DFT results

Within DFT-r2SCAN, Zr6NS8O33F9 (P1, no. 1) is found to have a modulus of rigidity (G) of 5 GPa and a modulus of elasticity in tension of 14 GPa.
Within DFT-r2SCAN, Cr2N (P-31m, no. 162) is found to have a modulus of rigidity (G) of 133 GPa and a modulus of elasticity in tension of 320 GPa. Experiment gives it a Young's modulus of 313.8 GPa (hexagonal).